First-principles data

one Al atom on a defect-free, freestanding hexagonal SiO2 bilayer
functional: HSE06+rVV10 on r²SCAN+rVV10 geometries
remark: the same calculation in r2SCAN+rVV10 missed its lab check
binding energy (at its deepest site, against the free atom, positive if bound): 0.19 eV
energy relative to the free atom (at the transition state for passing through): 0.75 eV

single adatom of Ru on Co(0001) with one quarter of its top-layer sites taken by Ta
functional: RPBE
remark: the added element's arrangement is assumed
energy change on exchange with a surface atom: -0.184 eV

3C-SiC [F-43m], interstitial N, 3C polytype, charge +2, spin 1/2, about C2v symmetry
functional: r²SCAN on HSE06 geometries
net spin on all the C atoms: 0.35 electrons
net spin on all the N atoms: 0.47 electrons
net spin on all the Si atoms: 0.18 electrons

gas-phase dissociative ionization e⁻ + VO(OiPr)2 → V(OiPr)2⁺ + O + 2 e⁻
functional: r²SCAN-D4//ωB97X-D3(BJ)
remark: not checked against measurements
thermochemical threshold energy at 0 K: 13.40 eV

zinc-blende GaAs [F-43m], interstitial Ni
functional: r²SCAN with HSE06 band edges
remark: a lower state may be missing; a further charge may be stable
highest stable charge: 1 e
lowest stable charge: 0.00 e

F2 on fluorinated β-Ga2O3(010) (2.9 terminal F and 8.7 bridging F per nm²), adsorbed without dissociation, 0.73/nm²
functional: r²SCAN+rVV10
remark: the surface is metastable, as it has a lower form; at best metastable, as a reacted form is lower in r2SCAN+rVV10
net Bader charge on the adsorbate: -0.07 e
vacuum level shift on adsorption: -0.08 eV

a-Al2O3 on a-InGa3Zn2O8, Ga atom (bonded to 5 O at 1.94 to 2.06 Å; 0.7 Å into the amorphous Al2O3 from the interface) in a stack
functional: PBEsol ΔSCF on HSE06 geometries
remark: atoms' shifts narrowly missed their lab check; one small model of the interface; includes this model's interface dipole
core-level Ga 2p binding-energy shift (relative to the mean line inside the amorphous InGa3Zn2O8): 0.38 eV
initial-state part of the Ga 2p shift (relative to the mean line inside the amorphous InGa3Zn2O8): 0.20 eV
final-state (screening) part of the Ga 2p shift (relative to the mean line inside the amorphous InGa3Zn2O8): 0.18 eV

bare (100) face of MgO, N atom (bonded to 2 H and C, and to Mg of the surface) of intact adsorbed aniline, adsorbate coverage of 0.71 per nm²
functional: r²SCAN on r²SCAN+rVV10 geometries
Bader charge of N (ground state): -1.31 e
Bader charge of N (with the core hole, counting its charge): -1.30 e
adsorbate's gain of Bader electrons with the core hole (which overstates the charge transfer): 0.11

InN [#186], IDB* configuration of the (10-10) inversion domain boundary, image separation of 31 Å
functional: TASK on r²SCAN geometries
remark: not checked against measurements; a shift away from the gap comes only from the repetition
calculated band gap narrowing: -0.002 eV
valence band edge relative to the perfect crystal's: 0.016 eV
conduction band edge relative to the perfect crystal's: 0.018 eV

N2H4 adsorbed on Mo(111)
functional: detailed balance with unit sticking on r²SCAN+rVV10//rev-vdW-DF2
remark: the same calculation in rev-vdW-DF2 missed its lab check on binding energies
log10 of the desorption rate constant in s⁻¹ (200 °C): 0.4
log10 of the desorption rate constant in s⁻¹ (300 °C): 3.2
log10 of the desorption rate constant in s⁻¹ (400 °C): 5.2

extra lanthanum atom in CH2-bridged organosilicate glass (SiCOH) with a CH2 bridge fraction of 0.25, charge 0 e, most stable site in each amorphous cell, cell-averaged
functional: r²SCAN+rVV10 on r²SCAN geometries
remark: not checked against measurements; the glass is a bond-switching model
solution energy (against bulk La): 0.91 eV
solution energy (against a free La atom): -3.31 eV

Si(001)-2×1 surface without adsorbates, band of the umbrella of GeH3 bonded to Si (one mode per cell) at the reacting site after the step GeH4(g) → GeH3* + H* (at the two atoms of one dimer (bare Si and bare Si)), computational cell 2.4 nm² in area
functional: DFT (PBEsol)
remark: the product may have lower forms
harmonic wavenumber: 741 cm-1

β-Si3N4(0001) with 6.0 NH2 and 6.0 NH per nm², band of the bend of NH bonded to two Si (the highest in wavenumber of 3 such; one mode per cell) at the reacting site after the step N-H* + SiMe3Cl → N-SiMe2Cl* + CH4, 1.5 nm² cell
functional: DFT (PBEsol)
remark: not checked against measurements; the product may have lower forms; rough, from few k-points
infrared intensity (per cell, summed over both in-plane directions): 16 km/mol

amorphous gallium-zinc oxide (1:1 Ga:Zn), O atom (bonded to 2 Ga and 1 Zn; 3.38 Å from the defect) at interstitial H (charge +1; as a hydroxyl; nearest metals Ga at 2.4 Å, Ga at 2.5 Å, Ga at 2.5 Å, Zn at 2.6 Å and Zn at 2.7 Å)
functional: LAK on r²SCAN geometries
remark: such values missed their lab check; a learned potential made the glass
quadrupole coupling C_Q of ¹⁷O: -4.74 MHz

octafluorocyclobutane adsorbed on amorphous SiO2 with 4.1 OH per nm², coverage 0.69 per nm², intact
functional: r²SCAN+rVV10
remark: one small patch, and a learned potential made the glass; the surface is metastable, as it has a lower form
deformation energy of the surface: 0.02 eV
deformation energy of the adsorbate: 0.01 eV
interaction energy of the deformed adsorbate and surface: -0.65 eV
nonlocal dispersion term of the adsorption energy: -0.41 eV

the gas-phase dissociation MoCl2(OEt)⁺ → MoCl(OEt)⁺ + Cl
functional: ωB97M-V//ωB97X-D3(BJ)
remark: not checked against measurements
dissociation energy at 0 K: 3.62 eV

SiH4 adsorbate on a clean RuO2(110) substrate, adsorbed without dissociation, 0.85/nm²
functional: rev-vdW-DF2
remark: the same calculation in r2SCAN+rVV10 missed its lab check; at best metastable, as a reacted form is lower in r2SCAN+rVV10
adsorption energy (negative if bound): -0.94 eV

gas-phase dissociation SeMeBr → SeMe + Br
functional: B2GP-PLYP-D3(BJ)//ωB97X-D3(BJ)
remark: not checked against measurements
bond dissociation energy at 0 K: 2.13 eV

Pd atom adsorbed on the Pd termination of Fe2P-type Pd2Si(11-20), most stable termination, unreconstructed
functional: RPBE + transition-state theory with r²SCAN vibrations
remark: the same calculation in r2SCAN missed its lab check on pure metals' adatoms; the vibrations may not be converged with the k-points; a lower path may exist; this ideal face wouldn't be stable in equilibrium; the crystal distorts easily, so it may depend on the cell; may be far off, as the crystal is nearly unstable; an unusually small prefactor, for which the harmonic approximation is untested
log10 of the defect's own diffusion coefficient in cm²/s at 300 °C (across [001]): -12.6

[Ga(C2H4NO2)(OH)(H2O)3]⁺ dissolved in water, octahedral, singlet, ligand bound by 1 amine N and 1 carboxyl O; ligand, in any protonation state: glycinate
functional: ωB97M-V/SMD//B3LYP-D4 with no outer waters
intrinsic atomic orbital charge on Ga: 1.32 e
intrinsic atomic orbital charge on the glycinate ligand: -0.39 e
mean intrinsic atomic orbital charge per water ligand: 0.21 e
intrinsic atomic orbital charge on the hydroxide ligand: -0.56 e
intrinsic atomic orbital charge on the most positive H: 0.445 e

tetragonal ZrO2, K in an interstitial position
functional: r²SCAN with HSE06 band edges
remark: a lower state may be missing; the carriers may be the host's own; the host's gap may be too narrow; the carriers probably lie mostly on the host's atoms
transition level above valence band (+1/0): 4.86 eV
transition level below conduction band (+1/0): 0.85 eV

Ge, P in an interstitial position
functional: HSE06 hybrid DFT
remark: a lower state may be missing; this method missed its lab check
highest stable charge: 1 e
lowest stable charge: -1 e

Co(iPr-dad) adsorbed on Co/Si-terminated CoSi(100), iPr-dad: 1,4-diisopropyl-1,4-diazabutadiene
functional: RPBE//rev-vdW-DF2
remark: the same calculation in rev-vdW-DF2 missed its lab check
formation energy (against Co(s), CH4(g), NH3(g) and H2(g)): 9.22 eV

an isolated pair of neutral Ar and Pd atoms, lowest electronic state found, relative to the separate atoms
functional: scalar-relativistic ωB97M-V
remark: not checked against measurements
interaction energy (1.2 Å apart): 48.02 eV
interaction energy (1.3 Å apart): 31.50 eV
interaction energy (1.4 Å apart): 20.56 eV
interaction energy (1.5 Å apart): 13.26 eV
interaction energy (1.6 Å apart): 8.415 eV
interaction energy (1.8 Å apart): 3.199 eV

monoclinic HfO2, Hf vacancy, N↑ − N↓ equivalent to 1 μB at q = -3 and 0 μB at q = -4
functional: DD-r²SCAN
remark: one charge is never the lowest (negative U)
mass-weighted displacement ΔQ between the charge states (-3/-4): 3.58 amu^½ Å
largest displacement of an atom between the charge states (-3/-4): 0.25 Å

Al2O3 (amorphous, surface OH: 7.2 nm⁻²), loss peak (mostly the O-H stretch of OH bonded to Al) in the infrared difference spectrum (after less before, reacting groups only, field normal to the surface, 20 cm-1 line width) of the step O-H* + SiMe3(NMe2) → O-SiMe3* + HNMe2, computational cell 1.1 nm² in area
functional: r²SCAN+rVV10
remark: such values missed their lab check in r2SCAN+rVV10; one small patch, and a learned potential made the glass; the product may have lower forms
harmonic wavenumber: 3892 cm-1

zinc-blende BP, Co in an interstitial position
functional: r²SCAN with HSE06 band edges
remark: a lower state may be missing
zero phonon line (electron capture at charge +1): 0.99 eV
relaxation energy (electron capture at charge +1): 0.08 eV
emission width at 300 K (electron capture at charge +1): 0.15 eV

bare Cu(111), band of the bend of NH bonded to C and two Cu (mixed with the skeletal bend at CH bonded to two C; skeletal bend at C bonded to two C and N; the 4th highest in wavenumber of 4 such; one mode per cell) at the reacting site after the step aniline → NHPh* + H* (aniline dissociates at a bond to H), 0.9 nm² cell
functional: DFT (PBEsol)
remark: such values missed their lab check in r2SCAN+rVV10; the product may have lower forms
harmonic wavenumber: 473 cm-1

gaseous HfCl2, name: hafnium dichloride
functional: binary-encounter-Bethe (BEB) theory on Hartree-Fock orbitals with an ωB97M-V threshold
remark: not checked against measurements; Hartree-Fock's electronic state may differ from DFT's
total electron-impact ionization cross section at 10 eV: 0.452 Å²
total electron-impact ionization cross section at 12 eV: 0.947 Å²
total electron-impact ionization cross section at 15 eV: 2.45 Å²
total electron-impact ionization cross section at 20 eV: 5.28 Å²
total electron-impact ionization cross section at 30 eV: 8.49 Å²
total electron-impact ionization cross section at 50 eV: 10.7 Å²

gas-phase ion-pair formation e⁻ + Ga(vinyl) → Ga⁺ + C2H3⁻ + e⁻
functional: ωB97M-V//ωB97X-D3(BJ)
remark: not checked against measurements
thermochemical threshold energy at 0 K: 8.25 eV

FeB-type TiSi [Pnma]
functional: TASK
remark: not checked against measurements
product ρλ of resistivity and mean free path (constant mean free path, along a): 32.5 ×10⁻¹⁶ Ω m²
product ρλ of resistivity and mean free path (constant mean free path, along b): 30.2 ×10⁻¹⁶ Ω m²
product ρλ of resistivity and mean free path (constant mean free path, along c): 32.9 ×10⁻¹⁶ Ω m²
product ρλ of resistivity and mean free path (constant mean free path, averaged over directions): 31.8 ×10⁻¹⁶ Ω m²

gaseous 1,4-C6H4F2, name: 1,4-difluorobenzene
functional: ωB97M-V without VV10//ωB97X-D3(BJ)
dipole moment: 0.00 D
mean static electronic polarizability: 10.2 Å³